Simulation summary

According to HISS, O-vacancy defect near the interface of an amorphous HfO2 film on amorphous In3GaZn2O8 (z = 2.0 Å into a-HfO2 (z = 0 at interface 1), bonding neighbors: 2 Hf, 1 Zn) (remark: one site in one model; one charge is only metastable; the carrier is trapped on other atoms nearby; not converged with the cell's size; a lower structure may be missing; the same calculation in HSE06 missed its lab check) has an Et − Ev (+2/+1), a-In3GaZn2O8 of 3.56 eV.
According to TASK, O-vacancy defect near the interface of an amorphous Al2O3 film on amorphous In3GaZn2O8 (site with 1 Al, 1 Ga and 1 In neighbors in amorphous In3GaZn2O8, 0.6 Å away from interface 2) (remark: one site in one model; one charge is only metastable; the glass itself may hold the carrier; not converged with the cell's size; a lower structure may be missing; the same calculation in HSE06 missed its lab check) has an Et − Ev (+2/+1), a-In3GaZn2O8 of 2.40 eV.